aminated monoclinic HfO2(001), with 3.8 bridging NH2 and 3.8 bridging OH per nm², band of the antisymmetric N-H stretch of weakly hydrogen-bonded NH2 bonded to two Hf (2 modes per cell) at the reacting site after the step N-H* + HfCl4 → N-HfCl3* + HCl, 1.1 nm² cell by r2SCAN+rVV10 (remark: such values missed their lab check in r2SCAN+rVV10; the product may have lower forms) → position of the band's lowest-lying mode in the harmonic approximation 3519 cm⁻¹, harmonic wave number of the uppermost mode in the band 3528 cm⁻¹
3-atom W cluster on bare C54-TiSi2(001), lowest total energy among the structures sampled, no cluster-surface reaction by RPBE (remark: the same calculation in r2SCAN+rVV10 missed its lab check; rests on an intact structure that is metastable against reacting with the surface; the thin slab distorts; the surface is metastable, as it has a lower form) → Eb/n relative to isolated adatoms (positive = attractive) 1.01 eV, E_detach (one atom to an isolated adatom) 1.76 eV, E/atom above the bulk metal 1.89 eV, energy released per atom on forming the adsorbed cluster from free gas-phase atoms (positive if exothermic) 5.76 eV
zero-bias MIM junction of FE Hf0.5Zr0.5O2(001) (Pca2_1) with Mo(110) on both sides, 8-cation-plane ordered film, bcc Mo strained to the film lattice, abrupt single-domain model, cubic fluorite as the zero of polarization, at the top interface every outermost cation replaced by Ta and 1/2 O added for each, P directed away from the top interface by RPBE on r2SCAN+rVV10 geometries (remark: not checked against measurements) → n-type Schottky barrier shift at the top interface with respect to the stoichiometric case 0.51 eV
substitutional zinc (Zn_Si) near the interface in an amorphous SiO2-on-InGaZnO4 stack, both layers amorphous, site in the amorphous SiO2 film, 2.3 Å off interface 1, CN = 4 (O) by HSE (remark: one site in one model; this method missed its lab check) → isotropic O-17 hyperfine coupling constant of the atom with the largest spin density, charge state -1 -44.8 MHz
cyclo[CCHCHCHCCHCHCH] adsorbed on Rh(100) by rev-vdW-DF2 → shortest C–Rh bond length between adsorbate and surface 2.02 Å, maximum C-C bond length within the adsorbate 1.48 Å
hydroxylated α-Al2O3(0001), with 15.3 bridging OH per nm², O atom (in C4H10AlO2; bonded to C and Al; one of 2 alike) of the adsorbed product of the step O-AlMe(OiPr)* + H2O2 → O-Al(OMe)(OiPr)* + H2O (earlier: AlMe2(OiPr) monomer binds at O-H and loses Me as CH4), coverage 0.73 per nm² by r2SCAN ΔSCF on r2SCAN+rVV10 geometries (remark: its lab check passed, but had no case like this; the product may have lower forms) → O 1s core-level binding energy (CLBE, from the surface's pre-adsorption vacuum level, aligned to one measured peak) 535.03 eV, O 1s binding energy shift relative to the substrate peak 0.79 eV, initial-state O 1s chemical shift referenced to the substrate signal 0.03 eV, final-state (screening) contribution to the O 1s binding energy shift from the substrate line 0.76 eV
lone gallium atom on a free-standing one-layer 1T-SnS2 membrane with one missing S atom in the top face by HSE06+rVV10 on r2SCAN+rVV10 geometries (remark: the same calculation in r2SCAN+rVV10 missed its lab check; a lower state that displaces an atom of the sheet isn't counted) → E_ads at the most favorable site, referenced to the isolated atom, positive for binding 2.65 eV, ΔE_min (ref. adatom on pristine sheet) -0.44 eV
reaction Ta((CH3)3CN)(HN(CH3)2)(N(CH3)2)(NH)* → Ta((CH3)3CN)(N(CH3)2)(NH)* + HN(CH3)2* on N-terminated ε-TaN(10-11) by harmonic transition-state theory on rev-vdW-DF2 (remark: this method missed its lab check on barriers; only an estimate, as no saddle converged) → base-10 logarithm of the forward reaction rate constant in s⁻¹ at 200 °C 8.1, base-10 logarithm of the forward reaction rate constant in s⁻¹ at 300 °C 9.2, base-10 logarithm of the forward reaction rate constant in s⁻¹ at 400 °C 9.9, log10 of the backward rate constant in site⁻¹ s⁻¹ at 300 °C and unit coverages -2.9
amorphous In-Ga-O with In:Ga = 1:5, O atom (bonded to 3 Ga; 3.00 Å from the defect) at interstitial H (charge +1; as a hydroxyl; nearest metals Ga at 2.4 Å, Ga at 2.5 Å, Ga at 2.6 Å, Ga at 3.0 Å and Ga at 3.4 Å) by LAK on r2SCAN geometries (remark: such values missed their lab check; a learned potential made the glass) → ¹⁷O quadrupole coupling constant (C_Q) 3.84 MHz
cleavage of the Si–Br bond in the Si(SiH3)3–Br cluster model of halogen-etched silicon by OH⁻ in aqueous solution, 4 extra explicit H2O, [etchant] = 1 M, associative alternative to the lowest pathway found by r2SCAN-D4/SMD//B3LYP-D4 (remark: this method missed its lab check; rough, as a constrained structure stands in for a saddle) → activation free energy at 25 °C (largest rise from the reactants or any earlier minimum) 32.7 kJ mol⁻¹
interstitial H in non-crystalline Sn-Zn oxide of metal ratio Sn:Zn = 1:1, mean across samples by HISS (remark: a learned potential made the glass; not checked against measurements) → E_CBM − ε(+1/-1) for the lowest-energy site at each q (hydride only at q = -1) -0.70 eV
β-Si3N4(0001) with NH2 and NH coverages of 6.0 and 6.0 nm⁻², etch step (*N)2(*NH)Ge(NH2) + HF(g) + H2O(g) → (*N)2(*NH)GeF + H2O(g) + NH3(g) (HF replacing NH2, with H2O as the proton's relay; Ge in place of the reacting Si atom), simulation box with 1.50 nm² in-plane area by r2SCAN+rVV10 (remark: this method missed its lab check on barriers) → Ea (from the adsorbed state) 0.93 eV